First-principles data

* o-HfO<sub>2</sub> (Pca2<sub>1</sub>), tantalum–magnesium complex (Ta<sub>Hf</sub>–Mg<sub>Hf</sub>), charge -2, spin 1/2, about C1 symmetry, nucleus: Hf with 7 O at 2.04 to 2.23 Å, 3.45 Å from the atom with the most spin: DD-PBE0 on HSE06 geometries (remark: hardly checked against measurements for such a metal; the electron may be partly the host's own; the isotropic part lacks core polarization) isotropic hyperfine coupling constant of ¹⁷⁷Hf 21.9 MHz, dipolar ¹⁷⁷Hf hyperfine coupling constant T (A∥ = a<sub>iso</sub> + 2T) -0.46 MHz